Simulation summary

Crystal, Space group, System, Method, Remark, Result, measured
monoclinic La2AgAuO4, P2, "SL with (m, n) = (2, 2)", r²SCAN, -, E_f -2.41 eV/atom, -
triclinic ordered BiTa0.5Nb0.5O4, P-1, "SL with (m, n) = (2, 2)", GGA-PBEsol, -, volume 13.1 Å^3/atom, -
rhombohedral Zr2Mn2Zn6CuHg, R3m, "SL with (m, n) = (1, 1)", AM05, -, magnetic moment per atom 0.25 Bohr magnetons per atom, -
orthorhombic W2CoIr, Pmma, "SL with (m, n) = (2, 2)", LDA, -, D(E) averaged from about 0.4 eV below to about 0.4 eV above E_F 0.806 states/eV per atom, -
rhombohedral KNbO3, R3m, -, GGA-PBEsol, -, optical absorption threshold at 10 per micron 3.097 eV; RI at 589 nm 2.632; extinction coefficient at 589 nm 0.000, KNbO3 (Amm2): refractive index 2.3
tetragonal PtGaSi, P4/nmm, -, HSE, -, D(E) averaged from about 0.4 eV below to about 0.4 eV above E_F 0.288 states/eV per atom, -
hexagonal AgCu3Au3In, P-6m2, "SL with (m, n) = (3, 3)", TM, "doubtful: the k-mesh, or the interpolation on it, may be too coarse", D(E) averaged from about 0.4 eV below to about 0.4 eV above E_F 0.278 states/eV per atom, -
hexagonal ScIr3B2, P6/mmm, -, GGA-PBEsol, -, E_f -0.62 eV/atom, -
MnFeCo2Si2, P21/c, 2 + 2 superlattice, optPBE-vdW, doubtful: it includes the strain energy of another functional's geometry, E_f -0.34 eV/atom, -
ScCo2Al2, I4/mmm, -, r²SCAN, -, D(E) averaged from about 0.4 eV below to about 0.4 eV above E_F 0.563 states/eV per atom, -
trigonal ordered PtTe0.5Se0.5S, P3m1, "SL with (m, n) = (1, 1)", RPA@r2SCAN, -, E_f -0.39 eV/atom, -
orthorhombic VWBC, Pmm2, "SL with (m, n) = (2, 2)", r²SCAN, -, D(E) averaged from about 0.4 eV below to about 0.4 eV above E_F 0.437 states/eV per atom, -